Computed values

We ran r2SCAN on r2SCAN+rVV10 geometries on a surface N atom (bonded to 2 H, O and Hf; donating an H bond to O; 0.1 Å above the adsorbate-free surface's top heavy atom) beside reacted XeF2 (split into Xe (with no bond to the surface) and 2 × F (on Hf)) on aminated monoclinic HfO2(001), with 3.8 bridging NH2 and 3.8 bridging OH per nm² (coverage 0.95 per nm²) (remark: the surface is metastable, as it has a lower form; other products may be lower; less sure, as electrons probably drifted into a level that the hole pulls down) and found that its net Bader charge of the core-ionized nitrogen atom, core-hole charge included is -0.91 e.
We ran r2SCAN on r2SCAN+rVV10 geometries on an N atom (bonded to 2 H and C, and to Al of the surface) of intact adsorbed MeNH2 on clean α-Al2O3(0001) surface (coverage 0.73 per nm²) and found that its Bader charge on N in the ground state is -1.32 e, its net Bader charge of the core-ionized nitrogen atom, core-hole charge included is -1.29 e and its core-hole-induced increase in the adsorbate's Bader electron count (overestimates CT) is 0.11.
We ran r2SCAN on r2SCAN+rVV10 geometries on a surface N atom (bonded to 3 Al, and to Hf of the adsorbate; 0.2 Å above the adsorbate-free surface's top heavy atom) beside reacted Hf(NEtMe)4 (split into C9H24HfN3 (on Al and N) and C3H8N (on Al)) on clean AlN(10-10) slab (coverage 0.59 per nm²) (remark: other products may be lower) and found that its Bader charge on N in the ground state is -2.22 e and its net Bader charge of the core-ionized nitrogen atom, core-hole charge included is -1.69 e.
When Cd on Ga's site in wurtzite GaN (space group P63mc) (charge -1, atom: N with 3 Ga at 1.89 to 1.90 Å and 1 Cd at 2.18 Å, 2.2 Å from the defect) is calculated with DFT (r2SCAN), the ground-state Bader charge of N is -1.59 e and the N Bader charge variation ΔQ with respect to the perfect lattice is 0.02 e.
We ran r2SCAN on r2SCAN+rVV10 geometries on an N atom (bonded to 2 C and Hf) of intact adsorbed Hf(NEt2)4 on adsorbate-free Mo(110) (coverage 0.65 per nm²) and found that its Bader charge on N in the ground state is -1.27 e.
When an N atom (in C12H31MoN4, which has no bond to the surface; bonded to 2 C and Mo) of reacted Mo(NtBu)2(NMe2)2 (turned into C12H31MoN4 (with H from the slab, with no bond to the surface)) on Ru(0001) with one fcc-bound H atom per top-layer Ru atom (coverage 0.63 per nm²) is calculated with r2SCAN on r2SCAN+rVV10 geometries (remark: other products may be lower), the Bader charge on N in the ground state is -1.19 e.
When an N atom (bonded to 3 H, and to Zr of the surface; donating an H bond to O) of intact adsorbed NH3 on hydroxyl-covered monoclinic ZrO2(-111) with a bridging OH density of 4.5 × 10¹⁴ cm⁻² (coverage 0.75 per nm²) is calculated with r2SCAN on r2SCAN+rVV10 geometries (remark: a bond of the surface opens), the Bader charge on N in the ground state is -1.32 e, the net Bader charge of the core-ionized nitrogen atom, core-hole charge included is -1.32 e and the core-hole-induced increase in the adsorbate's Bader electron count (overestimates CT) is 0.18.
When a surface N atom (bonded to 5 Ti, and to Al of the adsorbate; level with the adsorbate-free surface's top heavy atom) beside the adsorbed product of the step AlCl3 → AlCl2* + Cl* on clean TiN(100) slab (coverage 0.86 per nm²) is calculated with r2SCAN on r2SCAN+rVV10 geometries (remark: the product may have lower forms), the Bader charge on N in the ground state is -1.94 e and the net Bader charge of the core-ionized nitrogen atom, core-hole charge included is -1.58 e.
When an N atom (bonded to 2 C and Hf; one of 4 alike) of intact adsorbed Hf(NMe2)4 on β-Si3N4(10-10) with 4.5 NH2 and 4.5 NH per nm² (coverage 0.76 per nm²) is calculated with r2SCAN on r2SCAN+rVV10 geometries, the Bader charge on N in the ground state is -1.31 e, the net Bader charge of the core-ionized nitrogen atom, core-hole charge included is -1.20 e, the core-hole-induced increase in the adsorbate's Bader electron count (overestimates CT) is 0.11 and the initial-state ΔBE(N 1s) range across like atoms (max − min) is 0.26 eV.